Simulation summary

amorphous In-Ga oxide (In:Ga = 2:1), O atom (bonded to 2 In and 1 Ga; 3.67 Å from the defect) at an O vacancy (charge +2; the missing O was bonded to 4 In; nearest metals In at 2.2 Å, In at 2.3 Å, In at 2.3 Å, In at 2.5 Å and In at 3.6 Å) by LAK on r2SCAN geometries (remark: such values missed their lab check; a learned potential made the glass) => oxygen-17 quadrupolar coupling C_Q 3.36 MHz
amorphous oxide with a metal composition of In:Ga:Zn = 1:3:6, O atom (neighbours Ga at 1.82 Å (which has 4 O), Ga at 1.85 Å (4 O), Zn at 2.16 Å (3 O); 2.55 Å from the defect) at an O vacancy holding one H (charge -1; as H on metal; the missing O was bonded to 4 Zn; nearest metals Zn at 1.6 Å, Zn at 1.8 Å, Zn at 1.8 Å, Zn at 2.3 Å and Zn at 3.1 Å) by DFT (r2SCAN) (remark: such values missed their lab check; a learned potential made the glass; metals trap two of the electrons, and in HSE06 such forms are almost never as stable as charge +1) => oxygen-17 quadrupolar coupling C_Q 5.09 MHz, EFG asymmetry parameter η 0.34
amorphous Ga-Zn oxide (Ga:Zn = 1:5), O atom (bonded to 4 Zn; 3.26 Å from the defect) at interstitial H (charge -1; as a hydroxyl; nearest metals Zn at 2.5 Å, Zn at 2.5 Å, Zn at 2.8 Å, Zn at 2.9 Å and Ga at 3.0 Å) by HSE06 on r2SCAN geometries (remark: such values missed their lab check; a learned potential made the glass; metals trap two of the electrons, and in HSE06 such forms are almost never as stable as charge +1; includes a lasting rearrangement of the glass) => oxygen-17 quadrupolar coupling C_Q 2.39 MHz
amorphous In-Zn oxide (In:Zn = 5:1), O atom (bonded to 2 In and 2 Zn; 2.52 Å from the defect) at an O vacancy with one H 3.4 Å away (charge -1; as H on metal; the missing O was bonded to 3 In and 1 Zn; the metals nearest to the vacant site are In at 1.7 Å, In at 2.0 Å, In at 2.4 Å, In at 2.5 Å and Zn at 3.7 Å) by DFT (r2SCAN) (remark: such values missed their lab check; a learned potential made the glass; the structure isn't a minimum in HSE06; it may ionize in a larger cell; metals trap two of the electrons, and in HSE06 such forms are almost never as stable as charge +1) => oxygen-17 quadrupolar coupling C_Q -4.04 MHz, EFG asymmetry parameter η 0.63
amorphous oxide of In and Zn in the atomic ratio 1:2, O atom (bonded to 1 In and 3 Zn; 3.70 Å from the defect) at interstitial H (charge +1; as a hydroxyl; nearest metals Zn at 2.2 Å, In at 2.5 Å, In at 2.7 Å, Zn at 2.8 Å and Zn at 2.9 Å) by LAK on r2SCAN geometries (remark: such values missed their lab check; a learned potential made the glass) => oxygen-17 quadrupolar coupling C_Q 3.45 MHz
amorphous oxide of In and Zn in the atomic ratio 1:3, O atom (bonded to 2 In and 2 Zn at 1.98 to 2.37 Å), melt-quench model no. 6, without defects by DFT (r2SCAN) (remark: such values missed their lab check; a learned potential made the glass) => oxygen-17 quadrupolar coupling C_Q -2.42 MHz, EFG asymmetry parameter η 0.04
amorphous oxide of In and Zn in the atomic ratio 1:1, O atom (bonded to 2 In and 1 Zn; 3.61 Å from the defect) at an O vacancy holding one H (charge -1; as H on metal; the missing O was bonded to 1 In and 2 Zn; nearest metals Zn at 1.7 Å, In at 1.9 Å, Zn at 2.0 Å, Zn at 3.1 Å and Zn at 3.4 Å) by HSE06 on r2SCAN geometries (remark: such values missed their lab check; a learned potential made the glass; it may ionize in a larger cell; metals trap two of the electrons, and in HSE06 such forms are almost never as stable as charge +1) => oxygen-17 quadrupolar coupling C_Q 3.93 MHz
amorphous oxide of In and Zn in the atomic ratio 1:5, O atom (bonded to 2 In and 2 Zn; 3.94 Å from the defect) at interstitial H (charge +1; as a hydroxyl; nearest metals Zn at 2.3 Å, Zn at 2.4 Å, In at 2.5 Å, In at 2.7 Å and Zn at 2.9 Å) by LAK on r2SCAN geometries (remark: such values missed their lab check; a learned potential made the glass) => oxygen-17 quadrupolar coupling C_Q 2.20 MHz
amorphous oxide of Ga and Zn in the atomic ratio 2:1, O atom (bonded to 2 Ga and 1 Zn at 1.79 to 2.02 Å), melt-quench model no. 5, without defects by DFT (r2SCAN) (remark: such values missed their lab check; a learned potential made the glass) => oxygen-17 quadrupolar coupling C_Q 5.50 MHz, EFG asymmetry parameter η 0.62
amorphous oxide of In and Ga in the atomic ratio 1:5, O atom (bonded to 1 In and 2 Ga; 2.62 Å from the defect) at interstitial H (charge +1; as a hydroxyl; nearest metals Ga at 2.4 Å, Ga at 2.5 Å, In at 2.5 Å, Ga at 2.7 Å and Ga at 3.3 Å) by LAK on r2SCAN geometries (remark: such values missed their lab check; a learned potential made the glass) => oxygen-17 quadrupolar coupling C_Q -3.69 MHz
amorphous oxide of Ga and Zn in the atomic ratio 1:2, O atom (of a hydroxyl; neighbours Ga at 1.94 Å (which has 3 O), Zn at 2.10 Å (4 O), Zn at 2.12 Å (4 O); H at 0.981 Å; 0.98 Å from the defect) at interstitial H (charge -1; as a hydroxyl; nearest metals Zn at 2.4 Å, Zn at 2.5 Å, Ga at 2.6 Å, Zn at 2.7 Å and Ga at 3.2 Å) by HSE06 on r2SCAN geometries (remark: such values missed their lab check; a learned potential made the glass; the structure isn't a minimum in HSE06; metals trap two of the electrons, and in HSE06 such forms are almost never as stable as charge +1; includes a lasting rearrangement of the glass) => oxygen-17 quadrupolar coupling C_Q -5.78 MHz, EFG asymmetry parameter η 0.51
amorphous oxide with a metal composition of In:Ga:Zn = 5:1:3, O atom (bonded to 1 In, 1 Ga and 2 Zn; 3.94 Å from the defect) at interstitial H (charge +1; as a hydroxyl; nearest metals In at 2.6 Å, In at 2.6 Å, In at 2.7 Å, In at 2.7 Å and In at 2.8 Å) by HSE06 on r2SCAN geometries (remark: such values missed their lab check; a learned potential made the glass) => oxygen-17 quadrupolar coupling C_Q 2.92 MHz
amorphous oxide with a metal composition of In:Ga:Zn = 3:2:1, O atom (bonded to 1 In, 1 Ga and 2 Zn; to 1 Ga and 2 Zn without the defect; 2.70 Å from the defect) at an O vacancy holding one H (charge +1; as H on metal; the missing O was bonded to 2 In, 1 Ga and 1 Zn; nearest metals In at 2.0 Å, In at 2.1 Å, Ga at 2.7 Å, Zn at 2.9 Å and Zn at 3.0 Å) by DFT (r2SCAN) (remark: such values missed their lab check; a learned potential made the glass) => oxygen-17 quadrupolar coupling C_Q -3.04 MHz, EFG asymmetry parameter η 0.19
amorphous InGaZnO4 of low density (5.53 g/cm³), O atom (bonded to 3 Ga; to 1 In and 3 Ga without the defect; 3.71 Å from the defect) at an O vacancy with one H 4.3 Å away (charge +1; as H on metal; the missing O was bonded to 3 Ga and 1 Zn; the metals nearest to the vacant site are Ga at 2.1 Å, Zn at 2.2 Å, Ga at 2.4 Å, Ga at 2.5 Å and Ga at 3.1 Å) by DFT (r2SCAN) (remark: such values missed their lab check; a learned potential made the glass; the structure isn't a minimum in HSE06) => oxygen-17 quadrupolar coupling C_Q 4.69 MHz, EFG asymmetry parameter η 0.87
amorphous In-Ga-Zn oxide (In:Ga:Zn = 2:3:1), O atom (bonded to 3 Ga and 1 Zn; to 1 In and 3 Ga without the defect; 3.01 Å from the defect) at interstitial H (charge -1; as a hydroxyl; nearest metals Ga at 2.3 Å, Ga at 2.4 Å, In at 2.7 Å, In at 2.8 Å and In at 3.0 Å) by LAK on r2SCAN geometries (remark: such values missed their lab check; a learned potential made the glass; metals trap two of the electrons, and in HSE06 such forms are almost never as stable as charge +1; includes a lasting rearrangement of the glass) => oxygen-17 quadrupolar coupling C_Q 1.97 MHz
amorphous oxide with a metal composition of In:Ga:Zn = 1:4:1, O atom (bonded to 2 Ga and 1 Zn; to 3 Ga and 1 Zn without the defect; 3.37 Å from the defect) at an O vacancy holding one H (charge -1; as H on metal; the missing O was bonded to 1 In, 2 Ga and 1 Zn; nearest metals Ga at 1.7 Å, Zn at 2.1 Å, In at 2.3 Å, Ga at 2.6 Å and Ga at 3.4 Å) by DFT (r2SCAN) (remark: such values missed their lab check; a learned potential made the glass; metals trap two of the electrons, and in HSE06 such forms are almost never as stable as charge +1; includes a lasting rearrangement of the glass; the sign means little, as η is near 1) => oxygen-17 quadrupolar coupling C_Q 3.73 MHz, EFG asymmetry parameter η 0.97